Task: estimate the HSE06 result for a magnesium substitutional on cadmium (Mg_Cd) in Cu2CdGeTe4 (I-42m) (substitution level 1/4).
Answer: calculated energy gap between occupied and unoccupied states 0.676 eV